We ran CHGNet 0.3.0+D3(BJ) (machine-learned potential) on hexagonal Te₂Se (space group P6₃mc) (remark: doubtful: it relaxed to a cell whose proportions differ from the given one's by over 8%; without LO-TO splitting) and found that its highest Γ-point phonon frequency is 153 cm^-1. When rhombohedral NaScBi₂O₆ (space group R3) (biaxial ε∥ = +3%, (0001) plane) is calculated with HSE, the computed energy gap is 1.5 eV.